First-principles data

RPBE on rescaled r2SCAN geometries predicts that an unsupported (111) film with a thickness of 2.36 nm, made of Al3Sc (Pm-3m, cubic) (10-layer slab) (remark: not checked against measurements) has an energy per atom relative to the bulk crystal at 0 K of 0.101 eV/atom and a surface excess energy based on nominal area at 0 K of 1.10 J m⁻². RPBE on rescaled r2SCAN geometries gives an unsupported (0001) film with a thickness of 2.16 nm, made of NTa (P-6m2, hexagonal) (atomic layers: 15, termination: Ta on both faces) (remark: not checked against measurements) an E − E_bulk per atom (0 K, μ of excess atoms set to that of metallic Ta) of 0.187 eV/atom and an excess energy per unit nominal surface area at 0 K with metallic tantalum as the reference for surplus atoms of 2.96 J m⁻². r2SCAN meta-GGA predicts that an unsupported (101) film with a thickness of 3 nm, made of Al2Cu (I4/mcm, tetragonal) (48-atomic-layer slab, Al-terminated on both sides, unrelaxed spacing of 0.34 Å to the subsurface Cu layer) (remark: not checked against measurements) has an energy per atom relative to the bulk crystal at 0 K of 0.073 eV/atom and a surface excess energy based on nominal area at 0 K of 1.22 J m⁻². DFT (PBEsol) predicts that an isolated [2-1-10] wire in vacuum, 0.98 nm in diameter, of Co (P63/mmc, hexagonal) (18 atoms/cell) (remark: not checked against measurements) has an energy per atom relative to the bulk crystal at 0 K of 0.775 eV/atom and a surface excess energy based on nominal area at 0 K of 2.95 J m⁻². DFT (PBEsol) gives an unsupported (111) film with a thickness of 0.23 nm, made of Pt (Fm-3m, cubic) (1-atomic-layer slab) (remark: not checked against measurements) an energy per atom relative to the bulk crystal at 0 K of 1.460 eV/atom and a surface excess energy based on nominal area at 0 K of 1.76 J m⁻². RPBE on rescaled r2SCAN geometries predicts that an isolated [100] wire in vacuum, 0.8 nm in diameter, of Si2W (I4/mmm, tetragonal) (W4Si8 per period, 12 atoms in total) (remark: not checked against measurements) has an energy per atom relative to the bulk crystal at 0 K of 1.027 eV/atom and a surface excess energy based on nominal area at 0 K of 2.40 J m⁻². RPBE on rescaled r2SCAN geometries gives an unsupported (111) film with a thickness of 0.41 nm, made of Cu (Fm-3m, cubic) (2-layer slab) (remark: not checked against measurements) an energy per atom relative to the bulk crystal at 0 K of 0.394 eV/atom and a surface excess energy based on nominal area at 0 K of 1.08 J m⁻². RPBE on rescaled r2SCAN geometries predicts that an unsupported (110) film with a thickness of 1.03 nm, made of AlPt (P213, cubic) (18-layer slab, Al-terminated on both sides, surface layer 0.65 Å above the next Al/Pt layer before relaxation) (remark: not checked against measurements) has an energy per atom relative to the bulk crystal at 0 K of 0.280 eV/atom and a surface excess energy based on nominal area at 0 K of 1.56 J m⁻².